r2SCAN+rVV10//rev-vdW-DF2 gives TiCpCl3 adsorbed on Al-terminated γ-TiAl(110) precovered with 5.8 C2H5 per nm² (1.37 nm² of surface per periodic cell) (remark: the same calculation in rev-vdW-DF2 missed its lab check on clean surfaces; the surface itself rearranges; may include a further rebuilding of the surface; the slab's lower magnetic state isn't used) an adsorption energy (negative if bound) of -0.61 eV.
r2SCAN+rVV10//rev-vdW-DF2 predicts that HCHO* on PF3-precovered Ru(0001), 2.9 PF3 nm⁻² (1.02 nm² of surface per periodic cell) (remark: the same calculation in rev-vdW-DF2 missed its lab check on clean surfaces) has an adsorption energy (negative if bound) of -1.64 eV and a change in adsorption energy from the clean surface (positive if weaker) of -0.04 eV.
optB88-vdW//rev-vdW-DF2 gives Ni(Me-amd)2 adsorbed on Ni/Si-terminated NiSi(111) precovered with 3.9 I per nm² (1.54 nm² cell, Me-amd: N,N'-dimethylacetamidinate) (remark: the same calculation in rev-vdW-DF2 missed its lab check on clean surfaces; the surface itself rearranges; the layer rearranges into a higher form than its reference, and a lower one may exist; an adsorbed state may be short-lived; it may split as it lands) an adsorption energy (negative if bound) of -3.79 eV and a change in adsorption energy from the clean surface (positive if weaker) of 1.17 eV.
ωB97M-V//r2SCAN+rVV10 gives WF6 on a free-standing MoSe2 monolayer (coverage 0.66 × 10¹⁴ cm⁻², molecular state) (remark: not checked against measurements) an adsorption energy (negative if bound) of -0.30 eV.
r2SCAN+rVV10//rev-vdW-DF2 predicts that 1,3-cyclohexadiene on CO-precovered Ir(111), 5.8 CO per nm² (1.03 nm² cell, chd: 1,3-cyclohexadiene) (remark: the same calculation in rev-vdW-DF2 missed its lab check on clean surfaces; the layer rearranges into a higher form than its reference, and a lower one may exist) has an adsorption energy (negative if bound) of -2.33 eV and a change in adsorption energy from the clean surface (positive if weaker) of 0.64 eV.
RPBE//rev-vdW-DF2 gives SiH3Cl on Si-terminated Mo3Si(110) with 7.4 Br atoms per nm² preadsorbed (1.35 nm² of surface per periodic cell) (remark: the same calculation in rev-vdW-DF2 missed its lab check on clean surfaces) an adsorption energy (negative if bound) of 0.13 eV.
RPBE-D3//r2SCAN+rVV10 predicts that C2H6 adsorbed on α-cristobalite SiO2(101) with 4.9 F per nm² (coverage 0.61 per nm², intact) (remark: not checked against measurements) has an adsorption energy (negative if bound) of -0.23 eV.
optB88-vdW//rev-vdW-DF2 predicts that atomic Cl adsorbed on Si-terminated IrSi(011) (axes b < a < c) precovered with 2.5 CH2CHCH2 per nm² (1.57 nm² cell) (remark: the same calculation in rev-vdW-DF2 missed its lab check on clean surfaces) has an adsorption energy (negative if bound) of -3.37 eV and a change in adsorption energy from the clean surface (positive if weaker) of 0.23 eV.
RPBE//rev-vdW-DF2 gives SiCl4 on Si-terminated NbSi2(10-12) with 16.3 F atoms per nm² preadsorbed (1.53 nm² of surface per periodic cell) (remark: the same calculation in rev-vdW-DF2 missed its lab check on clean surfaces; the surface itself rearranges; the layer rearranges into a lower form than its reference; the layer has a lower arrangement that the search missed; may include a further rebuilding of the surface) an adsorption energy (negative if bound) of 0.16 eV and a change in adsorption energy from the clean surface (positive if weaker) of -0.06 eV.
rev-vdW-DF2 predicts that I* on Br-precovered, Si-terminated tetragonal WSi2(112) (6.4 Br/nm²) (1.24 nm² of surface per periodic cell) (remark: this method missed its lab check on clean surfaces; the surface itself rearranges; the layer rearranges into a higher form than its reference, and a lower one may exist; the layer has a lower arrangement that the search missed) has an adsorption energy (negative if bound) of -2.06 eV and a change in adsorption energy from the clean surface (positive if weaker) of 0.69 eV.
r2SCAN+rVV10//rev-vdW-DF2 gives CH3OH on the (321) surface of molybdenum precovered with 6.3 iodine atoms per nm² (1.11 nm² of surface per periodic cell) (remark: the same calculation in rev-vdW-DF2 missed its lab check on clean surfaces) an adsorption energy (negative if bound) of -0.86 eV and a change in adsorption energy from the clean surface (positive if weaker) of 0.34 eV.
ωB97M-V//r2SCAN+rVV10 predicts that HBr adsorbed on bare amorphous Al2O3 (coverage 0.90 per nm², intact) (remark: not checked against measurements; one small patch, and a learned potential made the glass; at best metastable, as a reacted form is lower in r2SCAN+rVV10) has an adsorption energy (negative if bound) of -0.59 eV.
RPBE//rev-vdW-DF2 predicts that SiI3CH3 adsorbed on the TiSi2 (131) facet terminated by silicon and titanium (C54 structure, a axis shortest, c axis longest) (remark: the same calculation in rev-vdW-DF2 missed its lab check; an adsorbate has partly split; some starts fell apart, so it may be short-lived) has an adsorption energy (negative if bound) of -0.90 eV and a formation energy (against CH4(g), SiH4(g), HI(g) and H2(g)) of -2.49 eV.
ωB97M-V//r2SCAN+rVV10 gives ZrCp(NMe2)3 adsorbed on Ge(100)-(2×1), with one OH and one H on each dimer, and every OH on the same side of the row (coverage 0.78 per nm², intact) (remark: not checked against measurements; at best metastable, as a reacted form is lower in r2SCAN+rVV10) an adsorption energy (negative if bound) of -1.20 eV.
rev-vdW-DF2 predicts that CH3CH2OH adsorbed on Rh(111) precovered with 3.0 PF3 per nm² (1.01 nm² cell) (remark: this method missed its lab check on clean surfaces) has an adsorption energy (negative if bound) of -0.87 eV and a change in adsorption energy from the clean surface (positive if weaker) of -0.12 eV.
r2SCAN+rVV10//rev-vdW-DF2 gives NiCl2 adsorbed on the Si-terminated (111) face of NiSi2 after preadsorption of 5.2 CH3 species per nm² (1.15 nm² of surface per periodic cell) (remark: the same calculation in rev-vdW-DF2 missed its lab check on clean surfaces; an adsorbed state may be short-lived; it may split as it lands) an adsorption energy (negative if bound) of -2.63 eV and a change in adsorption energy from the clean surface (positive if weaker) of 0.14 eV.
rev-vdW-DF2 predicts that InMe3 adsorbed on Co(0001), with a full layer of H in fcc hollows (coverage 1.19 × 10¹⁴ cm⁻², molecular state) (remark: not checked against measurements) has an adsorption energy (negative if bound) of -0.56 eV.
r2SCAN+rVV10 gives the ZrCl4 adsorption complex on clean Cu(110) (coverage 0.93 × 10¹⁴ cm⁻², molecular state) (remark: this method missed its lab check) an adsorption energy (negative if bound) of -2.77 eV.
vdW-DF2 predicts that the B2H6 adsorption complex on clean Pd(111) (coverage 0.95 × 10¹⁴ cm⁻², molecular state) (remark: the same calculation in r2SCAN+rVV10 missed its lab check; at best metastable, as a reacted form is lower in r2SCAN+rVV10) has an adsorption energy (negative if bound) of -0.31 eV.
r2SCAN+rVV10//rev-vdW-DF2 gives CH3I adspecies on the Al termination of NiAl(100) (remark: the same calculation in rev-vdW-DF2 missed its lab check) an adsorption energy (negative if bound) of -0.75 eV and a formation energy (against CH4(g), HI(g) and H2(g)) of -0.02 eV.
ωB97M-V//r2SCAN+rVV10 gives SiH2Cl2 on bare (11-20)-oriented 4H-SiC (coverage 0.93 × 10¹⁴ cm⁻², molecular state) (remark: the same calculation in r2SCAN+rVV10 missed its lab check; at best metastable, as a reacted form is lower in r2SCAN+rVV10) an adsorption energy (negative if bound) of -0.79 eV.
RPBE-D3//r2SCAN+rVV10 gives Ti(NMe2)4 adsorbed on fluorinated bixbyite Y2O3(111), with 3.1 bridging F per nm² (coverage 0.52 × 10¹⁴ cm⁻², molecular state) (remark: not checked against measurements) an adsorption energy (negative if bound) of -1.54 eV.
HSE06-D3//r2SCAN+rVV10 gives AsH3 adsorbed on H-terminated Si(110), with one H on each top Si atom (coverage 0.80 × 10¹⁴ cm⁻², molecular state) (remark: not checked against measurements) an adsorption energy (negative if bound) of -0.22 eV.
RPBE//rev-vdW-DF2 gives Br* on Si-terminated TaSi2(10-12) pre-covered with 15.7 Si nm⁻² (1.53 nm² of surface per periodic cell) (remark: the same calculation in rev-vdW-DF2 missed its lab check on clean surfaces; the surface itself rearranges; the layer rearranges into a lower form than its reference; the layer has a lower arrangement that the search missed; the layer is metastable) an adsorption energy (negative if bound) of -2.88 eV.